First-principles data

Crystal, Symmetry, System, Functional, Remark, Isotropic ¹³⁹La hyperfine coupling a [MHz], Axial ¹³⁹La hyperfine coupling b (A∥ = a + 2b) [MHz]
hexagonal La2O3, P-3m1, "N on O's site next to N on O's site, charge +2, spin 1, on the O site with 6 La at a mean 2.73 Å and the O site with 4 La at a mean 2.39 Å, about Cs symmetry, nucleus: La with 6 O at 2.31 to 2.75 Å and 1 N at 2.70 Å, 2.7 Å from the atom with the most spin", r2SCAN on HSE06 geometries, the isotropic part lacks core polarization, 33.7, 7.17